First-principles data

## ordered Ba0.4Sr0.4Ca0.2 (Immm, No. 71)
r2SCAN results
cell volume per atom: 56.8 Å³ per atom